Simulation summary

Calculations on LiBeAs (Pnma) with HSE06 yield a magnetization M of 0.00 Bohr magnetons per atom.